Computed values

| Crystal | Case | Method | Remark | IR intensity per cell from the dynamic dipole normal to the surface [km/mol] |
|---|---|---|---|---|
| bare α-quartz SiO2(0001), closed by siloxane bridges | band of the symmetric N-C stretch of CH3 bonded to N (mixed with the rock of CH3 bonded to N; Si-N stretch of N bonded to two C and Si; one mode per cell) at the reacting site after the step SiMe3(NMe2) → SiMe3* + NMe2*, 1.4 nm² cell | rev-vdW-DF2 | not checked against measurements; the product may have lower forms | 39 |